DFT results

Q: What does LAK give for Ga₄N₂PAs (I4̄2m, No. 121) (remark: doubtful: it includes the strain energy of another functional's geometry)?
A: The enthalpy of formation is -0.29 eV per atom.

Q: What does PBE+U give for Eu2Cu6P5 (I4/mmm)?
A: The enthalpy of formation is -0.49 eV per atom.

Task: estimate the GW (G0W0@PBEsol) result for Cd2Zn2S3Se (P3m1).
Answer: computed bandgap 2.10 eV

Q: What does PBEsol give for ordered Si₂.₅Ge₀.₅C₂ (R3m, No. 160)?
A: The cell volume per atom is 11.9 Å^3/atom.

Q: What does Tersoff (force field) give for wurtzite GaN (P63mc) (+2.4% biaxial strain in the (10-10) plane)?
A: The total energy per atom referenced to zero strain is 14.71 meV per atom and the mean in-plane stress σ_∥ (positive = tensile) is 8.447 GPa.

Q: What does r²SCAN give for HfNbC₂ (P4/mmm, No. 123)?
A: The electronic DOS in a window of about ±0.2 eV centered on the Fermi energy is 0.284 states/eV per atom and the Fermi velocity averaged over the Fermi surface is 7.458 10⁵ m/s.

Q: What does PBE+U give for MgMnGe₂O₆ (C2/c, No. 15)?
A: The unit-cell edge length a is 9.850 Å, the b-axis length is 9.296 Å, the cell parameter along the c axis is 5.262 Å and the β angle of the conventional unit cell is 100.4 °.

Q: What does PBEsol give for Al2GaN3 (P3m1)?
A: The bulk modulus B is 197 GPa.

Task: estimate the PBE result for Ta₂TiCrO₈ (Imm2, No. 44).
Answer: highest spin moment of any atom 2.914 μ_B

Task: estimate the PBE result for Ti3TaNb4Ru8 (P4mm) (at 16 GPa).
Answer: electronic DOS in a window of about ±0.4 eV centered on the Fermi energy 0.742 states/eV per atom

Q: What does PBE give for GaAl5As6 (Pmm2) (-1.5% biaxial strain in the (001) plane)?
A: The distance from As to its farthest first-shell neighbor is 2.478 Å and the ε_⊥ (normal to the (001) plane) is 1.379 %.

Q: What does MS2 give for Y₃TlP₄ (Pm3̄m, No. 221)?
A: The electronic DOS in a window of about ±0.2 eV centered on the Fermi energy is 0.190 states/eV per atom.

Task: estimate the r²SCAN result for ordered Cd₀.₈Zn₀.₂Se (I4̄m2, No. 119).
Answer: enthalpy of formation -0.76 eV per atom

Q: What does SevenNet-0 (machine-learned potential) give for maslovite (PtBiTe) (-0.5% isotropic strain within the (001) plane)?
A: The total energy per atom referenced to zero strain is 0.347 meV per atom and the mean in-plane stress σ_∥ (positive = tensile) is -0.430 GPa.

Task: estimate the PBE result for La₂FeAlO₆ (P4/mmm, No. 123) (remark: doubtful: the run may have ended in a false, metastable or unconverged electronic or spin state).
Answer: net spin moment 0.23 μB per atom

Task: estimate the PET-MAD-S 1.6 (machine-learned potential) result for Mg₆SeTe₅ (Cm, No. 8) (remark: without LO-TO splitting).
Answer: highest phonon wavenumber at q = 0 (without LO–TO splitting) 289 cm^-1

Q: What does PBE give for Li₂PbTiO₄ (I4̄m2, No. 119)?
A: The unit-cell edge length a is 4.116 Å, the cell parameter along the c axis is 12.00 Å, the mass density is 5.438 g/cm3 and the mean nearest-neighbour (NN) spacing is 2.088 Å.

Q: What does PBEsol give for ordered Sn₀.₂₅Ge₀.₃₇₅Si₀.₃₇₅ (P3m1, No. 156)?
A: The lowest optical-branch frequency at the BZ center (negative for an imaginary mode) is 37.26 cm^-1.

Task: estimate the LDA result for ZnGaPS (R3m, No. 160).
Answer: cell volume per atom 19.4 Å^3/atom

Task: estimate the PBE result for ZnPb₂ (I4/mcm, No. 140).
Answer: cell volume per atom 26.5 Å^3/atom

Task: estimate the PBEsol result for InGaS₃ (R32, No. 155) (+1.6% (0001) biaxial strain, out-of-plane dimension fixed).
Answer: total energy per atom referenced to zero strain 6.521 meV per atom and mean in-plane stress σ_∥ (positive = tensile) 3.256 GPa

Task: estimate the PBEsol result for CaMgS2 (P4/mmm).
Answer: bulk modulus B 68 GPa

Q: What does PBEsol give for BiScS₃ (R3c, No. 161) (at 0.5 GPa)?
A: The computed bandgap is 1.52 eV.

Q: What does MACE-MPA-0 (machine-learned potential) give for magnesium diboride (P6/mmm, No. 191) (using the AlB₂ cell parameters) (remark: without LO-TO splitting)?
A: The highest phonon wavenumber at q = 0 (without LO–TO splitting) is 763 cm^-1.